## YAgF4 (R-3m), Hf substituting for Y, 1 in 4
GGA-PBE results
a-axis length: 3.945 angstrom
c-axis length: 21.08 angstrom
average of the 8 shortest interatomic distances from the doping site: 2.157 angstrom
change in cell volume per atom: 3.503 %